Within r2SCAN, Cl trapped at a vacancy of N in VN [P-6m2] (Cl next to 6 V and 8 N) is found to have a closest Cl-V contact of 2.18 Å, a closest Cl-N contact of 2.66 Å and a d(Cl–V_N) with the vacancy at the nearest ideal N site of 0.00 Å.